First-principles data

Q: What does DFT (r2SCAN) give for an O atom (bonded to 3 In and 1 Ga; 2.78 Å from the defect) at an O vacancy holding two H (charge +2; as one H on metal and a hydroxyl; the missing O was bonded to 2 In and 2 Ga; nearest metals Ga at 1.7 Å, In at 2.3 Å, In at 2.4 Å, Ga at 2.6 Å and In at 3.5 Å) in amorphous InGaZnO_x (In/Ga/Zn molar ratio 3/2/1) (remark: such values missed their lab check; a learned potential made the glass)?
A: The ¹⁷O C_Q is 1.36 MHz and the quadrupole asymmetry parameter η is 0.87.

Q: What does LAK on r²SCAN geometries give for an O atom (bonded to 2 Ga and 1 Zn; 2.64 Å from the defect) at an O vacancy (charge 0; the missing O was bonded to 2 In and 1 Ga; nearest metals In at 1.6 Å, Ga at 1.7 Å, In at 2.2 Å, In at 3.1 Å and Zn at 3.5 Å) in amorphous In-Ga-Zn oxide (In:Ga:Zn = 3:1:1) (remark: such values missed their lab check; a learned potential made the glass)?
A: The ¹⁷O C_Q is 5.41 MHz.